Computed values

At the r²SCAN ΔSCF on r²SCAN+rVV10 geometries level, a surface Ir atom (bonded to O and 9 Ir, and to C and Co of the adsorbate; 1.1 Å below the adsorbate-free surface's top heavy atom) beside reacted CoCp(CO)2 (split into C6H5CoO (on Ir) and CO (on Ir)) on Ir(111) slab with a p(2×2) array of O adatoms in threefold fcc positions (¼ monolayer) (adsorbed at an areal density of 0.98/nm²) (remark: its lab check passed, but had no case like this; other products may be lower) shows a binding energy of the Ir 4f7/2 photoemission line (zero at the Fermi level, calibrated using one measured line) of 60.96 eV, a ΔBE(Ir 4f7/2) vs. the substrate peak of 0.16 eV, an initial-state contribution to the Ir 4f7/2 core-level shift relative to the substrate peak of 0.04 eV and a core-hole screening contribution to the Ir 4f7/2 BE shift relative to the substrate signal of 0.12 eV.